DFT results

* CdZn3GeO6 (R3m): r2SCAN+D3(BJ) (remark: doubtful: the gap is so narrow that the bands may be inverted) m_h* (harmonic average over directions) 0.398 m_e
* Al2RbCsS4 (C2): PBEsol m_h* (harmonic average over directions) 1.738 m_e, G_Hill 8.47 GPa, modulus of elasticity (Hill average) 21.77 GPa, maximum phonon frequency at Γ (simulation cell) 519.2 1/cm, enthalpy of mixing ΔH_mix from the C2/c end members RbAlS2 and CsAlS2 2.749 meV/atom, ν_H 0.285
* Ag2PbSe2 (P-3m1): BLYP (remark: doubtful) m_h* (harmonic average over directions) 0.879 m_e
* RbCsIBr (Imm2): r2SCAN+D3(BJ) m_h* (harmonic average over directions) 1.453 m_e
* LiLuS2 (I41/amd): r2SCAN m_h* (harmonic average over directions) 0.564 m_e
* Pb5SSe2Te2 (I4mm): r2SCAN+SOC m_h* (harmonic average over directions) 0.174 m_e
* AlCdSbSe (R3m): MGGAC m_h* (harmonic average over directions) 0.291 m_e
* RbSnAlF6 (P1): PBEsol (remark: doubtful) m_h* (harmonic average over directions) 2.117 m_e
* Ta2AsPO10 (P-4m2): MN15-L (remark: doubtful) m_h* (harmonic average over directions) 1.816 m_e
* ThLiNS (R-3m): optB88-vdW m_h* (harmonic average over directions) 1.093 m_e
* ZrGeO4 (Cmmm): WC m_h* (harmonic average over directions) 1.709 m_e
* In5P3As2 (C2): r2SCAN m_h* (harmonic average over directions) 0.113 m_e
* Sn3Ba2O8 (C2/m): vdW-DF-cx m_h* (harmonic average over directions) 2.135 m_e
* Zn3CdO4 (P-4m2): PBEsol m_h* (harmonic average over directions) 0.232 m_e
* Cd2Pb4Se3Te3 (Cm): AM05 m_h* (harmonic average over directions) 0.198 m_e
* BeMn3Se4 (Cm): HSE06 m_h* (harmonic average over directions) 0.904 m_e, maximum atom-resolved spin moment 4.489 μB
* MgPbC2O6 (R-3): PBEsol (remark: doubtful) m_h* (harmonic average over directions) 2.586 m_e
* Sr2Li3NaO4 (Cm): mTASK (remark: doubtful) m_h* (harmonic average over directions) 2.284 m_e
* Zn3MgS2Te2 (C2): PBEsol m_h* (harmonic average over directions) 0.349 m_e, G_Hill 23.52 GPa, modulus of elasticity (Hill average) 62.09 GPa, maximum phonon frequency at Γ (simulation cell) 349.3 1/cm, enthalpy of mixing ΔH_mix from the I-42d end members Mg2STe and Zn2STe 8.883 meV/atom, ν_H 0.320
* ScSi2NbO8 (I-4): SCAN+rVV10 m_h* (harmonic average over directions) 1.501 m_e
* SnMgPb2Te4 (R-3m): r2SCAN m_h* (harmonic average over directions) 0.138 m_e
* Y2O2BrI (P4mm): HLE17 m_h* (harmonic average over directions) 0.882 m_e
* InMoO4 (Cmmm): r2SCAN m_h* (harmonic average over directions) 1.457 m_e
* RaLi2GeSe4 (I-42m): r2SCAN m_h* (harmonic average over directions) 0.848 m_e
* HfCa2S4 (I4/mmm): optPBE-vdW m_h* (harmonic average over directions) 0.730 m_e
* scandium oxysulphide (Sc2O2S) (P-3m1): TASK m_h* (harmonic average over directions) 0.750 m_e
* Ag2Cs2SeTe (P4mm): mBJ (remark: doubtful) m_h* (harmonic average over directions) 0.792 m_e
* Al6WO12 (R-3): PBEsol+SOC (remark: doubtful) m_h* (harmonic average over directions) 0.987 m_e
* Os4Si3Ge (R3): PBEsol m_h* (harmonic average over directions) 1.024 m_e, G_Hill 82.69 GPa, modulus of elasticity (Hill average) 220.8 GPa, stiffness matrix element C11 387.2 GPa, stiffness matrix element C12 162.2 GPa
* BiBaLi (P4/nmm): r2SCAN m_h* (harmonic average over directions) 0.202 m_e
* AuKRbP (P21/m): r2SCAN+D4 m_h* (harmonic average over directions) 1.631 m_e
* LaIBr2 (Cmc21): vdW-DF3-opt2 m_h* (harmonic average over directions) 0.731 m_e, maximum phonon frequency at Γ (simulation cell) 164.4 1/cm, enthalpy of mixing ΔH_mix from the Cmcm end members LaI3 and LaBr3 9.456 meV/atom